{"compound": "the aqueous cleavage of the Si-O bond of Si(OH)F2-OSiH3 (a cluster model of SiO2) by HF", "system": "3 further explicit waters, etchant at 1 mol/L, associative path", "method": "LC-ωPBE-D3(BJ)/SMD//B3LYP-D4", "remark": "this method missed its lab check; the change with temperature is unreliable", "log10 of the reaction rate per bond in 1/s from the Eyring equation at 80 °C with 1 M etchant": 5.7}
{"compound": "aqueous SiCl3-Cl + HF2⁻ reaction (Si-Cl bond broken)", "system": "3 additional explicit water molecules, 1 M etchant, associative mechanism", "method": "ωB97M-V/C-PCM//B3LYP-D4", "remark": "this method missed its lab check; the change with temperature is unreliable", "log10 of the reaction rate per bond in 1/s from the Eyring equation at 80 °C with 1 M etchant": 4.7}
{"compound": "the aqueous cleavage of the Si-Ge bond of Si(GeH3)2(OH)-GeH3 (a cluster model of SiGe) by water", "system": "3 further explicit waters, in pure water, associative path", "method": "LC-ωPBE-D3(BJ)/SMD//B3LYP-D4", "remark": "this method missed its lab check; the change with temperature is unreliable; a lower path may exist; ωB97M-V's barriers for Ge and SiGe are far above those from measured etch rates", "log10(k_Eyring/s⁻¹) per bond at 80 °C in pure water": -3.4, "log10(k_Eyring/s⁻¹) per bond at 160 °C in pure water": -2.0}
{"compound": "In-N bond breaking by H2O in the water-solvated In(OH)2(H2O)-NHIn(OH)2(H2O) cluster model of InN", "system": "hydrolysis in pure H₂O, 3 explicit waters in addition to the reactants", "method": "PBE0-D3(BJ)/SMD//B3LYP-D4", "remark": "this method missed its lab check; the change with temperature is unreliable; the metal has fewer neighbors than in many solids, so may react far more easily than its film; the metal may hold too few waters; ωB97M-V's barriers on metals are below measured ones; forms with a further bridge, which can be much lower, were left out", "log10(k_Eyring/s⁻¹) per bond at 80 °C in pure water": 4.4, "log10(k_Eyring/s⁻¹) per bond at 160 °C in pure water": 6.0}
{"compound": "Si–O bond cleavage in Si(OH)3-OSiH3 (a cluster model of SiO2) by HF together with H3O⁺ in aqueous solution", "system": "3 extra explicit H2O, [preassociated etchant] = 1 M, associative mechanism", "method": "ωB97M-V/C-PCM//B3LYP-D4", "remark": "this method missed its lab check; the change with temperature is unreliable", "lg(k/s⁻¹) per bond from Eyring theory at 80 °C and c(preassociated etchant) = 1 mol/L": 0.3}
{"compound": "reaction of the OH⁻ anion with Si(NH2)3–NHCH3 (model compound for SiCN) that cleaves the Si–N linkage in water", "system": "3 additional explicit water molecules, 1 M etchant, associative mechanism", "method": "DLPNO-CCSD(T)/CBS//B3LYP-D4 plus ωB97M-V/SMD solvation", "remark": "this method missed its lab check; the change with temperature is unreliable; ωB97M-V's Si-N barriers are far below those from measured etch rates", "log10 of the reaction rate per bond in 1/s from the Eyring equation at 80 °C with 1 M etchant": -0.6}
{"compound": "aqueous cleavage of the Si-O bond of Si(CH(CH3)2)(OH)2-OSiH3 (a cluster model of a low-k film or a silane's monolayer) by HF2⁻", "system": "3 additional explicit water molecules, 1 M etchant, associative mechanism", "method": "r2SCAN-D4/SMD//B3LYP-D4", "remark": "this method missed its lab check; the change with temperature is unreliable", "log10 of the reaction rate per bond in 1/s from the Eyring equation at 80 °C with 1 M etchant": 3.0}
{"compound": "the aqueous cleavage of the Si-Si bond of SiH2(SiH3)-SiH3 (a cluster model of silicon) by F⁻", "system": "3 further explicit waters, etchant at 1 mol/L, associative path", "method": "LC-ωPBE-D3(BJ)/SMD//B3LYP-D4", "remark": "this method missed its lab check; the change with temperature is unreliable; rough, as its top isn't a saddle", "log10 of the reaction rate per bond in 1/s from the Eyring equation at 80 °C with 1 M etchant": -6.6}
{"compound": "Si–H bond scission by HF2⁻(aq) in the SiGe model cluster Si(GeH3)3–H", "system": "3 additional explicit water molecules, 1 M etchant, associative mechanism", "method": "LC-ωPBE-D3(BJ)/SMD//B3LYP-D4", "remark": "this method missed its lab check; the change with temperature is unreliable", "log10 of the reaction rate per bond in 1/s from the Eyring equation at 80 °C with 1 M etchant": -3.0}
{"compound": "the aqueous cleavage of the Si-N bond of SiH(NH2)2-NHSiH3 (a cluster model of hydrogen-rich nitride or polysilazane) by HF", "system": "3 further explicit waters, etchant at 1 mol/L, associative path", "method": "LC-ωPBE-D3(BJ)/SMD//B3LYP-D4", "remark": "this method missed its lab check; the change with temperature is unreliable; probably overstates the barrier, as another protonated group would leave first; ωB97M-V's Si-N barriers are far below those from measured etch rates", "log10 of the reaction rate per bond in 1/s from the Eyring equation at 80 °C with 1 M etchant": 3.7}
{"compound": "aqueous cleavage of the Si-O bond of SiF2-O in the ring SiF2O(SiH2O)4 (a cluster model of SiO2) by HF with H3O⁺", "system": "3 extra explicit H2O, [preassociated etchant] = 1 M, associative mechanism", "method": "r2SCAN-D4/SMD//B3LYP-D4", "remark": "this method missed its lab check; the change with temperature is unreliable", "lg(k/s⁻¹) per bond from Eyring theory at 80 °C and c(preassociated etchant) = 1 mol/L": 3.6}
{"compound": "the aqueous cleavage of the Si-C bond of SiF3-CH3 (a cluster model of a low-k organosilicate) by F⁻", "system": "no further explicit waters, etchant at 1 mol/L, associative path", "method": "PBE0-D3(BJ)/SMD//B3LYP-D4", "remark": "this method missed its lab check; the change with temperature is unreliable; rough, as its top isn't a saddle; B3LYP-D4 and ωB97M-V disagree, so the saddle may be misplaced; with so few waters the separated reactants lie too high, so the etchant seems too reactive", "log10 of the reaction rate per bond in 1/s from the Eyring equation at 80 °C with 1 M etchant": -23.8}
{"compound": "the aqueous cleavage of the Si-Ge bond of SiH2F-GeH3 (a cluster model of SiGe) by HF2⁻", "system": "3 further explicit waters, etchant at 1 mol/L, associative path", "method": "DLPNO-CCSD(T)/CBS//B3LYP-D4 plus ωB97M-V/SMD solvation", "remark": "this method missed its lab check; the change with temperature is unreliable; ωB97M-V's barriers for Ge and SiGe are far above those from measured etch rates", "log10 of the reaction rate per bond in 1/s from the Eyring equation at 80 °C with 1 M etchant": 4.4}
{"compound": "aqueous reaction of HCl with Ti(OH)3-NHTi(OH)3 (a model cluster for the oxidised surface of titanium nitride) that breaks the Ti–N bond", "system": "route starting with metal binding of the new group, in 1 M pre-associated etchant with 3 extra explicit solvent waters", "method": "PBE0-D3(BJ)/SMD//B3LYP-D4", "remark": "this method missed its lab check; the change with temperature is unreliable; the metal has fewer neighbors than in many solids, so may react far more easily than its film; the metal may hold too few waters; ωB97M-V's barriers on metals are below measured ones; forms with a further bridge, which can be much lower, were left out", "lg(k/s⁻¹) per bond from Eyring theory at 80 °C and c(preassociated etchant) = 1 mol/L": 9.1}
{"compound": "the aqueous cleavage of the Ge-H bond of GeH(GeH3)2-H (a cluster model of germanium) by OH⁻ with N(CH3)4⁺", "system": "3 further explicit waters, etchant at 1 mol/L, its parts already together, direct path with no adduct", "method": "PBE0-D3(BJ)/SMD//B3LYP-D4", "remark": "this method missed its lab check; the change with temperature is unreliable; rough, as its top isn't a saddle; ωB97M-V's barriers for Ge and SiGe are far above those from measured etch rates", "lg(k/s⁻¹) per bond from Eyring theory at 80 °C and c(preassociated etchant) = 1 mol/L": -4.9}
{"compound": "H2PO4⁻-assisted reaction Si(OSiH3)(OH)2-OSiH3 + H2O (aq, Si-O cleavage, SiO2 cluster model)", "system": "3 additional explicit water molecules, 1 M etchant, associative mechanism", "method": "LC-ωPBE-D3(BJ)/SMD//B3LYP-D4", "remark": "this method missed its lab check; the change with temperature is unreliable", "log10 of the reaction rate per bond in 1/s from the Eyring equation at 80 °C with 1 M etchant": 2.3, "log10 of the reaction rate per bond in 1/s from the Eyring equation at 160 °C with 1 M etchant": 2.3}
{"compound": "splitting of Si(OH)3-OSi(OH)3 (SiO2 model cluster) at the Si–O bond by H2O2 (its O–O bond remaining unbroken) under aqueous conditions", "system": "3 additional explicit water molecules, 1 M etchant, associative mechanism", "method": "LC-ωPBE-D3(BJ)/SMD//B3LYP-D4", "remark": "this method missed its lab check; the change with temperature is unreliable", "log10 of the reaction rate per bond in 1/s from the Eyring equation at 80 °C with 1 M etchant": -0.8}
{"compound": "aqueous cleavage of the Ge-O bond of GeH2(GeH3)-OH (a cluster model of germanium) by H2O2 (keeping its O-O bond)", "system": "3 additional explicit water molecules, 1 M etchant, associative mechanism", "method": "r2SCAN-D4/SMD//B3LYP-D4", "remark": "this method missed its lab check; the change with temperature is unreliable", "log10 of the reaction rate per bond in 1/s from the Eyring equation at 80 °C with 1 M etchant": -0.4}
{"compound": "the aqueous cleavage of the Sn-O bond of Sn(OH)3-OSn(OH)3 (a cluster model of SnO2) by water", "system": "4 further explicit waters, in pure water, hydrolysis", "method": "r2SCAN-D4/SMD//B3LYP-D4", "remark": "this method missed its lab check; the change with temperature is unreliable; the metal has fewer neighbors than in many solids, so may react far more easily than its film; the metal may hold too few waters; ωB97M-V's barriers on metals are below measured ones; forms with a further bridge, which can be much lower, were left out", "log10(k_Eyring/s⁻¹) per bond at 80 °C in pure water": 6.7, "log10(k_Eyring/s⁻¹) per bond at 160 °C in pure water": 7.7}
{"compound": "acid attack by aqueous H3O⁺ on the silicon nitride model cluster Si(NHSiH3)2(NH2)-NH2 with hydrolysis of its Si–N bond", "system": "3 additional explicit water molecules, 1 M etchant, associative mechanism", "method": "PBE0-D3(BJ)/SMD//B3LYP-D4", "remark": "this method missed its lab check; the change with temperature is unreliable; the vibrations don't confirm a saddle; ωB97M-V's Si-N barriers are far below those from measured etch rates", "log10 of the reaction rate per bond in 1/s from the Eyring equation at 80 °C with 1 M etchant": 8.2, "log10 of the reaction rate per bond in 1/s from the Eyring equation at 160 °C with 1 M etchant": 8.9}
{"compound": "the aqueous cleavage of the Si-N bond of Si(NHSiH3)2F-NHSiH3 (a cluster model of silicon nitride) by F⁻ with NH4⁺", "system": "3 further explicit waters, etchant at 1 mol/L, its parts already together, associative path", "method": "LC-ωPBE-D3(BJ)/SMD//B3LYP-D4", "remark": "this method missed its lab check; the change with temperature is unreliable; ωB97M-V's Si-N barriers are far below those from measured etch rates", "lg(k/s⁻¹) per bond from Eyring theory at 80 °C and c(preassociated etchant) = 1 mol/L": 3.9}
{"compound": "wet-etch step in which aqueous HF2⁻ and NH4⁺ together break the Si-O bond of the SiO2 model Si(OH)2F-OSiH3", "system": "3 extra explicit H2O, [preassociated etchant] = 1 M, associative mechanism", "method": "LC-ωPBE-D3(BJ)/SMD//B3LYP-D4", "remark": "this method missed its lab check; the change with temperature is unreliable", "lg(k/s⁻¹) per bond from Eyring theory at 80 °C and c(preassociated etchant) = 1 mol/L": 4.2}
{"compound": "aqueous GeCl3-OGeH3 + F⁻ reaction (Ge–O cleavage, GeO2 cluster model)", "system": "3 additional explicit water molecules, 1 M etchant, associative mechanism", "method": "PBE0-D3(BJ)/SMD//B3LYP-D4", "remark": "this method missed its lab check; the change with temperature is unreliable; rough, as its top isn't a saddle", "log10 of the reaction rate per bond in 1/s from the Eyring equation at 80 °C with 1 M etchant": 4.4}
{"compound": "aqueous oxidation of the Si-H bond of SiH(SiH3)2-H (a cluster model of silicon) by H2O2 with F⁻", "system": "nonconcerted oxidation, 3 additional explicit H₂O, 1 M preformed etchant complex", "method": "PBE0-D3(BJ)/SMD//B3LYP-D4", "remark": "this method missed its lab check; the change with temperature is unreliable", "lg(k/s⁻¹) per bond from Eyring theory at 80 °C and c(preassociated etchant) = 1 mol/L": -4.5}